First-principles data

reaction Ni(iPr-amd)* → Ni(CH3CH(CH3)NC(CH3)NC(CH3)CH3)* + H* on Al/Ni-terminated NiAl(110), iPr-amd: N,N'-diisopropylacetamidinate
functional: rev-vdW-DF2
stretched C-H bond length in the TS geometry (bond breaking): 1.65 Å
ν‡ (magnitude of the imaginary frequency, fixed slab): 657 1/cm
q_ads(TS), net Bader charge: -0.47 e
ZPE correction to the forward barrier: -0.20 eV

reaction iPr-amd* → CH3CH(CH2)NC(CH3)NCH(CH3)CH3* + H* on Al/Co-terminated CoAl(110), iPr-amd: N,N'-diisopropylacetamidinate
functional: rev-vdW-DF2
remark: the program warned about an electronic state
stretched C-H bond length in the TS geometry (bond breaking): 1.45 Å
ν‡ (magnitude of the imaginary frequency, fixed slab): 916 1/cm
q_ads(TS), net Bader charge: -1.47 e
ZPE correction to the forward barrier: -0.15 eV

reaction Ru(Cp)* → Ru(cyclo[CCHCHCHCH])* + H* on Ru(0001)
functional: rev-vdW-DF2
stretched C-H bond length in the TS geometry (bond breaking): 1.51 Å
ν‡ (magnitude of the imaginary frequency, fixed slab): 772 1/cm
q_ads(TS), net Bader charge: -0.07 e
ZPE correction to the forward barrier: -0.17 eV

H loss from cyclic CH₂CH₂CH₂CH₂CH₂* to cyclic CH₂CH₂CH₂CH₂CH* and adsorbed H on Al-terminated Al₃Ti(110)
functional: rev-vdW-DF2
stretched C-H bond length in the TS geometry (bond breaking): 1.64 Å
ν‡ (magnitude of the imaginary frequency, fixed slab): 1218 1/cm
q_ads(TS), net Bader charge: -0.92 e
ZPE correction to the forward barrier: -0.18 eV

CH₃N(CH)CH₂* → CH₃N(CH)CH* + H* on Al/Rh-terminated RhAl(110)
functional: rev-vdW-DF2
stretched C-H bond length in the TS geometry (bond breaking): 1.66 Å
ν‡ (magnitude of the imaginary frequency, fixed slab): 817 1/cm
q_ads(TS), net Bader charge: -0.64 e
ZPE correction to the forward barrier: -0.14 eV

reaction Mo(CH2CHCH2)Cp(CO)2* → Mo(cyclo[CCHCHCHCH])(CH2CHCH2)(CO)2* + H* on Mo(110) precovered with 1.1 (Cp) per nm², simulation cell of 1.75 nm² in the surface plane
functional: rev-vdW-DF2
stretched C-H bond length in the TS geometry (bond breaking): 1.44 Å
ν‡ (magnitude of the imaginary frequency, fixed slab): 830 1/cm
q_ads(TS), net Bader charge: -3.26 e
ZPE correction to the forward barrier: -0.18 eV

the reaction acac* → CH3C(O)CHC(CH2)O* + H* on Al/Sc-terminated Al3Sc(111), acac: acetylacetonate
functional: rev-vdW-DF2
stretched C-H bond length in the TS geometry (bond breaking): 1.53 Å
ν‡ (magnitude of the imaginary frequency, fixed slab): 1138 1/cm
q_ads(TS), net Bader charge: -2.15 e
ZPE correction to the forward barrier: -0.18 eV

the reaction CH2CH* + O* → CH2C* + OH* on W(110)
functional: rev-vdW-DF2
stretched C-H bond length in the TS geometry (bond breaking): 1.59 Å
d(H–O) at the transition state for the incipient bond: 1.24 Å
ν‡ (magnitude of the imaginary frequency, fixed slab): 1523 1/cm
q_ads(TS), net Bader charge: -1.95 e
ZPE correction to the forward barrier: -0.13 eV

C-H bond scission in adsorbed CH to give C* + H* on Co/Si-terminated CoSi(100)
functional: rev-vdW-DF2
stretched C-H bond length in the TS geometry (bond breaking): 1.77 Å
ν‡ (magnitude of the imaginary frequency, fixed slab): 1017 1/cm
q_ads(TS), net Bader charge: -1.83 e
ZPE correction to the forward barrier: -0.19 eV

CH₂C(CH₂)NH₂(ad) → CH₂C(CH)NH₂(ad) + H(ad) on β-Mo₂N(001) (Mo/N-terminated)
functional: rev-vdW-DF2
remark: the program warned about an electronic state
stretched C-H bond length in the TS geometry (bond breaking): 1.59 Å
ν‡ (magnitude of the imaginary frequency, fixed slab): 883 1/cm
q_ads(TS), net Bader charge: -0.90 e
ZPE correction to the forward barrier: -0.13 eV

H loss from cyclic C(CHCH₃)CCCHCH* to cyclic C(CHCH₂)CCCHCH* and adsorbed H on Si-terminated NiSi₂(111)
functional: rev-vdW-DF2
stretched C-H bond length in the TS geometry (bond breaking): 1.49 Å
ν‡ (magnitude of the imaginary frequency, fixed slab): 894 1/cm
q_ads(TS), net Bader charge: -1.76 e
ZPE correction to the forward barrier: -0.18 eV

HCO(a) → CO(a) + H(a) step on the C49-TiSi₂(021) slab terminated by Si (bulk cell with a < c < b)
functional: rev-vdW-DF2
stretched C-H bond length in the TS geometry (bond breaking): 1.61 Å
ν‡ (magnitude of the imaginary frequency, fixed slab): 918 1/cm
q_ads(TS), net Bader charge: -2.06 e
ZPE correction to the forward barrier: -0.17 eV